Calculated properties

| Compound | Symmetry | Case | Theory | Adsorption energy E_ads of F at the r2SCAN level [eV] |
|---|---|---|---|---|
| RhAu2Al2 | I4/mmm | (001) surface, slab: large | r2SCAN | 0.35 |